According to DFT-HSE06, a single Cl-for-O substitution in amorphous-phase Ga2O3 (O site originally coordinated by three Ga atoms at 1.79, 1.86 and 1.98 Å) (remark: a learned potential made the glass; not checked against measurements; one site in one model; one of its charges may have a lower form; the ion has left its site, so it's more like an interstitial near a neutral vacancy; includes a lasting rearrangement of the glass) has a charge-state transition level (+/-) under the CBM of 0.30 eV.
According to DFT-r2SCAN, a Ga atom (bonded to 4 O; 2.36 Å from the defect) at an O vacancy (charge +2; the missing O was bonded to 3 Ga; nearest metals Ga at 1.9 Å, Ga at 2.1 Å, Ga at 2.4 Å, Ga at 3.3 Å and Ga at 3.3 Å) in amorphous indium gallium zinc oxide with an atomic ratio of In:Ga:Zn = 1:3:2 (remark: such values missed their lab check; a learned potential made the glass; includes a lasting rearrangement of the glass) has a ⁷¹Ga quadrupole coupling constant (C_Q) of 18.3 MHz and a quadrupolar asymmetry of 0.46.